DFT results

GGA-PBEsol run on RuIrO4 (space group P-421m), bismuth replacing ruthenium (Bi_Ru), 1 in 4 finished: substitution energy = 1.57 eV
PET-OMAD-S (machine-learned potential) run on Ca2ZnSn (space group Amm2) finished: lowest optical phonon at the zone centre (negative if imaginary) = 108.5 cm⁻¹
GGA-PBE run on LiPd2Sn (space group Fm-3m), (110) slab, 4.5 Å film (remark: doubtful) finished: density of states within about 0.2 eV of the Fermi level = 0.424 states/eV per atom
r²SCAN run on MoSnSi (space group P3212), (0001) slab, 4.7 Å film finished: work function = 4.46 eV
LDA run on TaNbP2 (space group Imm2), (100) slab, 5.0 Å film finished: theoretical band gap = 0.00 eV
HSEsol run on SnSiO4 (space group I-4), (100) surface, 5.3 Å film finished: ionization potential = 8.98 eV
PET-OMAD-S (machine-learned potential) run on In5Ga2AlP8 (space group Pm) finished: volume = 23.4 Å³/atom
GGA-PBE run on stishovite (silica), (110) slab, 9.0 Å film finished: ionization potential = 7.72 eV [lab value: SiO2 (amorphous): ionisation energy = 9.4 eV]
GGA-PBEsol run on Hf2ZrC3 (space group P-3m1), (10-10) slab, 8.5 Å film finished: density of states within about 0.2 eV of the Fermi level = 0.632 states/eV per atom
WC run on LaYScTl9 (space group P3m1) (remark: doubtful: it includes the strain energy of another functional's geometry) finished: energy of mixing from La2ScTl9 and Y2ScTl9 in the P-3m1 structure = 0.183 meV/atom
RPBE run on Pt2GeSi (space group P21/m), (010) slab, 7.4 Å film (remark: doubtful: it includes the strain energy of another functional's geometry) finished: surface energy = 1.19 J/m2
GGA-PBE run on Sc2InN3 (space group I4/mmm), (110) surface, 9.2 Å film finished: ionization potential = 4.07 eV